1. initially bare InP(110), after adsorbing 4.1 HCl per nm², 1.47 nm² cell: r²SCAN+rVV10 (remark: from a provisional projection) mean Cl-In ICOHP (added Cl bonded to 1 In) -5.43 eV, mean Cl-In bond order ICOBI (added Cl bonded to 1 In) 0.81
2. bixbyite-type In2O3(111) with 5.1 HCl per nm² adsorbed on the clean surface, simulation cell with a 1.78 nm² cross-section parallel to the surface: r²SCAN+rVV10 (remark: a rebuilt layer, which a real surface needn't reach; from a provisional projection) mean Cl-In ICOHP (added Cl bonded to 2 In) -3.15 eV, mean Cl-In bond order ICOBI (added Cl bonded to 2 In) 0.43